Hf2TiN3 in Immm, (001) surface, 9.4 Å film by PBEsol => average DOS within approximately ±0.2 eV of the Fermi level 0.479 states/eV per atom
Fe-Co-Ni compound FeCoNi2 in No. 47, (110) surface, 6.0 Å thick film by LDA => magnetic moment 1.4 Bohr magnetons per atom